Simulation summary

r2SCAN-D4//ωB97X-D3(BJ) gives the gas-phase protolysis MoO2(acac)2 + CH3CH(CH3)OH → MoO2(CH3CH(CH3)O)(acac) + Hacac (Hacac: acetylacetone (enol), acac: acetylacetonate) (remark: the same calculation in ωB97M-V missed its lab check on activation energies; the saddle lies below the separated products) an enthalpy of activation at 298 K (singlet pathway, from separated reactants) of -27.6 kJ mol⁻¹.
CCSD(T)//ωB97X-D3(BJ) predicts that the homogeneous gas-phase protolytic reaction between GeCl4 and CH3CH2OH producing GeCl3OCH2CH3 and HCl (remark: the same calculation in ωB97M-V missed its lab check on activation energies; its basis overbinds saddles with such heavy atoms, so the barrier is probably too low) has an enthalpy of activation at 298 K (singlet pathway, from separated reactants) of 64.4 kJ mol⁻¹.
r2SCAN-D4//ωB97X-D3(BJ) predicts that the gas-phase oxidative addition RhCl(CO) + HBr → RhHBrCl(CO) (remark: the same calculation in ωB97M-V missed its lab check on activation energies) has a transition-state enthalpy relative to the separated reactants at 298 K for the triplet pathway of -28.1 kJ mol⁻¹.
r2SCAN-D4//ωB97X-D3(BJ) gives the gas-phase protolysis MoCl2I2 + HI → MoClI3 + HCl (remark: the same calculation in ωB97M-V missed its lab check on activation energies; part of the path wasn't followed, so the barrier may be higher) a transition-state enthalpy relative to the separated reactants at 298 K for the triplet pathway of 34.8 kJ mol⁻¹.
CCSD(T)//ωB97X-D3(BJ) gives the gas-phase protolysis GeH2Cl2 + H2 → GeH3Cl + HCl (remark: the same calculation in ωB97M-V missed its lab check on activation energies; its basis overbinds saddles with such heavy atoms, so the barrier is probably too low) an enthalpy of activation at 298 K (singlet pathway, from separated reactants) of 213.3 kJ mol⁻¹.
ωB97M-V//ωB97X-D3(BJ) gives the gas-phase ligand exchange SiHCl2CH3 + Al(CH3)3 → SiHCl(CH3)2 + Al(CH3)2Cl (remark: not checked against measurements) an enthalpy of activation at 298 K (singlet pathway, from separated reactants) of 65.5 kJ mol⁻¹.
ωB97M-V//ωB97X-D3(BJ) predicts that the vapor-phase oxidative addition (OA) step Co(CO)2(NO) + HBr → CoHBr(CO)2(NO) (remark: this method missed its lab check on activation energies; spin-contaminated) has an enthalpy of activation at 298 K (singlet pathway, from separated reactants) of -8.7 kJ mol⁻¹.
PBE0-D3(BJ)//ωB97X-D3(BJ) (ωB97X-V for some structures) gives the gas-phase silylation NiCl2 + SiHCl3 → Ni(SiCl3)Cl + HCl (remark: not checked against measurements; the saddle lies below the separated products) an enthalpy of activation at 298 K (singlet pathway, from separated reactants) of 78.1 kJ mol⁻¹.
r2SCAN-D4//ωB97X-D3(BJ) predicts that the gas-phase oxidative addition WCp2 + H2S → WHCp2(SH) (remark: the same calculation in ωB97M-V missed its lab check on activation energies; part of the path wasn't followed, so the barrier may be higher; strong spin-orbit coupling is left out) has a transition-state enthalpy relative to the separated reactants at 298 K for the triplet pathway of 8.2 kJ mol⁻¹.
PW6B95-D3(BJ)//ωB97X-D3(BJ) predicts that the homogeneous gas-phase protolytic reaction between WF6 and HBr producing WBrF5 and HF (remark: the same calculation in ωB97M-V missed its lab check on activation energies; part of the path wasn't followed, so the barrier may be higher) has an enthalpy of activation at 298 K (singlet pathway, from separated reactants) of 105.5 kJ mol⁻¹.
r2SCAN-D4//ωB97X-D3(BJ) gives the gas-phase ligand exchange TaI5 + GeH4 → TaHI4 + GeH3I (remark: not checked against measurements) an enthalpy of activation at 298 K (singlet pathway, from separated reactants) of 77.5 kJ mol⁻¹.
CCSD(T)//ωB97X-D3(BJ) gives the gas-phase protolysis BCl(OH)2 + H2O → B(OH)3 + HCl (remark: the same calculation in ωB97M-V missed its lab check on activation energies) an enthalpy of activation at 298 K (singlet pathway, from separated reactants) of 53.4 kJ mol⁻¹.
CCSD(T)//ωB97X-D3(BJ) predicts that the vapor-phase abstraction reaction of Al(CH3)2Cl with oxygen atoms producing Al(CH2)(CH3)Cl and OH (remark: the same calculation in ωB97M-V missed its lab check on activation energies; the saddle lies below the separated products) has a transition-state enthalpy relative to the separated reactants at 298 K for the triplet pathway of -96.7 kJ mol⁻¹.
ωB97M-V//ωB97X-D3(BJ) gives the gas-phase protolysis Ti(N(CH3)2)3Cp + HI → Ti(N(CH3)2)3I + CpH (remark: this method missed its lab check on activation energies; a far lower saddle may exist) an enthalpy of activation at 298 K (singlet pathway, from separated reactants) of 100.5 kJ mol⁻¹.
r2SCAN-D4//ωB97X-D3(BJ) gives the gas-phase oxidative addition Pt(CH3)2(CO)2 + SiH2Cl2 → Pt(SiH2Cl)(CH3)2Cl(CO)2 (remark: the same calculation in ωB97M-V missed its lab check on activation energies; part of the path wasn't followed, so the barrier may be higher) an enthalpy of activation at 298 K (singlet pathway, from separated reactants) of 145.2 kJ mol⁻¹.
r2SCAN-D4//ωB97X-D3(BJ) gives the gas-phase reaction Ir(Me-amd)(CO)2 + HI → IrH(Me-amd)I(CO)2 (Me-amd: N,N'-dimethylacetamidinate) (remark: the same calculation in ωB97M-V missed its lab check on activation energies) an enthalpy of activation at 298 K (singlet pathway, from separated reactants) of -27.5 kJ mol⁻¹.